Calculated properties

We ran r²SCAN+rVV10 on Fm-3m Ir2P(111) on top of P6_3mc PbI2(0001) [4H polytype] (remark: this method failed a lab check: work of separation) and found that its interface separation energy is 0.85 J/m^2. When Fm-3m LaSe(100) on P4/mbm Ta3B2(110) is calculated with r²SCAN+rVV10, the interface separation energy is 2.51 J/m^2, the closest atomic contact across the interface is 2.46 Å and the Φ(LaSe) − Φ(Ta3B2) is -2.69 eV. When P6_3/mmc WS2(0001) on top of P4/nmm PrOI(001) is calculated with r²SCAN+rVV10, the interface separation energy is 0.24 J/m^2, the closest atomic contact across the interface is 3.63 Å and the interface dipole Δ is 0.08 eV. When Fm-3m YB12(100) on top of P4_2/n Nb3Si(100) is calculated with r²SCAN+rVV10, the interface separation energy is 4.54 J/m^2, the closest atomic contact across the interface is 2.04 Å and the Φ(YB12) − Φ(Nb3Si) is 1.34 eV.